DFT results

r²SCAN run on PbO (plumbous oxide), freestanding sheet, +2.4% uniaxial strain in its plane, at right angles to a shortest lattice vector, other dimensions held finished: mean nearest-neighbour distance = 2.223 angstrom, z_max − z_min of the atomic positions = 2.700 angstrom, shortest Pb–neighbor distance in the first coordination shell = 2.223 angstrom, maximum first-shell Pb–neighbour separation r_max = 2.476 angstrom
GGA-PBEsol run on tetragonal SrAuSi₃ (I4mm), +2.25% biaxial strain in the (001) plane, other dimensions held finished: mean nearest-neighbour distance = 2.683 angstrom, shortest Si–neighbor distance in the first coordination shell = 2.528 angstrom, maximum first-shell Si–neighbour separation r_max = 2.556 angstrom